Calculated properties

optB88-vdW run on La3Sn2N3O4 (Immm, orthorhombic) finished: calculated band gap = 1.10 eV
DFT (PBE) run on chalcopyrite copper gallium telluride finished: density = 5.693 g/cm³, mean distance to the nearest neighbour = 2.619 Å, lattice constant a = 6.102 Å, lattice constant c = 12.18 Å, mean distance from the Ga site to its 4 nearest neighbours = 2.683 Å [expt.: density 5.99 g/cm³ (chalcopyrite), a = 6 Å (chalcopyrite, 300 K)]
Stillinger-Weber (force field) run on CdZnSSe (Pmm2, orthorhombic) finished: volume = 23.7 Å³ per atom
SevenNet-0 (machine-learned potential) run on Zr6PdZn intermetallic (Pm-3, cubic) finished: bulk modulus = 98 GPa
DFT (PBEsol) run on VS2 (vanadium disulfide), 2D form, under an in-plane biaxial strain of +0.8% finished: energy relative to the unstrained cell = 1.148 meV/atom, mean in-plane stress, positive in tension = 0.879 N/m
r2SCAN meta-GGA run on WSeTe, sheet, +0.5% uniaxial strain along a shortest lattice vector finished: ionization potential = 5.00 eV
MS2 run on Janus SnSSe, under biaxial strain of +1.5% in the (0001) plane, other dimensions fixed finished: hole mass (harmonic mean over directions) = 0.601 m_e
PBE+D3(BJ) run on InGaSSe (P3m1, trigonal), (0001) in-plane biaxial strain of +3% finished: lattice constant a = 3.932 Å, lattice constant c = 15.63 Å, density = 4.689 g/cm³, mean distance to the nearest neighbour = 2.530 Å, shortest distance from Se to its first shell of neighbours = 2.526 Å, longest distance from Se to its first shell of neighbours = 2.634 Å